| formula | symmetry | method | crystallographic density Dx [g/cc] | energy above the convex hull of competing phases [meV/atom] | cohesion energy [eV atom⁻¹] | measured |
|---|---|---|---|---|---|---|
| LiAlAs2O7 | No. 5 | r2SCAN+rVV10 | 4.18 | -1 | 4.89 | LiAlAs2O7 (monoclinic): density 4.146 g/cm³ (calculated from lattice parameters, X-ray) |
| InTeS | No. 14 | r2SCAN+rVV10 | 5.41 | 77 | 3.22 | - |